DFT results

orthorhombic V3C (Cmcm, no. 63), (1 1 0) slab, 8.4 Å thick layer; HISS; calculated Eg: 0.0 eV
hexagonal Cu2Si (P-62m, no. 189), (10-10) slab, 4.0 Å thick layer; HSE06; calculated Eg: 0.0 eV
hexagonal Hf2N2Se (P6_3/mmc, no. 194); HISS; calculated Eg: 1.9 eV
TaNb2W3 (P4/mmm), (101) surface, 12.2 Å film; HSE03; calculated Eg: 0.0 eV